At the DFT (r2SCAN) level, monoclinic Li<sub>2</sub>ScSbS<sub>4</sub> [P2/m, No. 10] shows an arithmetic mean of the Voigt and Reuss shear moduli of 34.34 GPa, an E<sub>VRH</sub> of 84.96 GPa, a Hill-averaged Poisson ratio of 0.237, a v<sub>L</sub> (polycrystal) of 5.473 km/s, a v<sub>t</sub> (polycrystal) of 3.213 km/s and a θ<sub>D</sub>^el of 395.5 K. According to PET-OMAD-S (machine-learned potential), trigonal BaMgAu<sub>2</sub>Zn<sub>2</sub> [P-3m1, No. 164] has an arithmetic mean of the Voigt and Reuss shear moduli of 22.89 GPa, an E<sub>VRH</sub> of 60.86 GPa, an elastic tensor component C<sub>11</sub> of 111.8 GPa, an elastic tensor component C<sub>12</sub> of 62.11 GPa, an elastic tensor component C<sub>13</sub> of 32.60 GPa and an elastic tensor component C<sub>33</sub> of 77.45 GPa. At the DFT (PBEsol) level, NaLi2Lu3Rh3Sb3 [Imm2] shows an arithmetic mean of the Voigt and Reuss shear moduli of 54.31 GPa, an E<sub>VRH</sub> of 139.3 GPa, an ω<sub>max</sub>(Γ) of the simulation cell of 359.0 cm⁻¹, a ΔE<sub>mix</sub> vs. F-43m LiLuRhSb and F-43m NaLuRhSb of 5.181 meV/atom, a Hill-averaged Poisson ratio of 0.283 and a v<sub>L</sub> (polycrystal) of 4.288 km/s. According to DFT (PBEsol), orthorhombic Mg<sub>5</sub>ZnGeO<sub>8</sub> [Immm, No. 71] has an arithmetic mean of the Voigt and Reuss shear moduli of 97.16 GPa, an E<sub>VRH</sub> of 239.2 GPa, an ω<sub>max</sub>(Γ) of the simulation cell of 597.9 cm⁻¹, a ΔE<sub>mix</sub> vs. Fm-3m Mg<sub>6</sub>GeO<sub>8</sub> and Fm-3m Zn<sub>6</sub>GeO<sub>8</sub> of -2.050 meV/atom, a Hill-averaged Poisson ratio of 0.231 and a v<sub>L</sub> (polycrystal) of 8.025 km/s. At the PET-OMat-S (machine-learned potential) level, tetragonal ordered CdSe<sub>0.8</sub>Te<sub>0.2</sub> [I-4, No. 82] shows an arithmetic mean of the Voigt and Reuss shear moduli of 15.04 GPa, an E<sub>VRH</sub> of 40.28 GPa, an elastic tensor component C<sub>11</sub> of 58.17 GPa, an elastic tensor component C<sub>12</sub> of 31.11 GPa, an elastic tensor component C<sub>13</sub> of 35.87 GPa and an elastic tensor component C<sub>33</sub> of 53.85 GPa. According to EAM (force field), orthorhombic Co<sub>5</sub>Pt<sub>6</sub>Cu [Cmmm, No. 65] has an arithmetic mean of the Voigt and Reuss shear moduli of 64.25 GPa, an E<sub>VRH</sub> of 176.3 GPa, a Hill-averaged Poisson ratio of 0.372, a v<sub>L</sub> (polycrystal) of 4.376 km/s, a v<sub>t</sub> (polycrystal) of 1.977 km/s and a θ<sub>D</sub>^el of 283.2 K. At the PET-MAD-S 1.6 (machine-learned potential) level, orthorhombic Ca<sub>2</sub>Pt<sub>2</sub>Sn [Immm, No. 71] shows an arithmetic mean of the Voigt and Reuss shear moduli of 36.23 GPa, an E<sub>VRH</sub> of 93.99 GPa, a Hill-averaged Poisson ratio of 0.297, a v<sub>L</sub> (polycrystal) of 3.816 km/s, a v<sub>t</sub> (polycrystal) of 2.050 km/s and a θ<sub>D</sub>^el of 240.7 K. According to PET-OMat-S (machine-learned potential), rhombohedral Cu<sub>3</sub>Si<sub>2</sub> [R-3m, No. 166] has an arithmetic mean of the Voigt and Reuss shear moduli of 36.79 GPa, an E<sub>VRH</sub> of 100.4 GPa, an elastic tensor component C<sub>11</sub> of 152.1 GPa, an elastic tensor component C<sub>12</sub> of 105.0 GPa, an elastic tensor component C<sub>13</sub> of 97.48 GPa and an elastic tensor component C<sub>33</sub> of 223.5 GPa.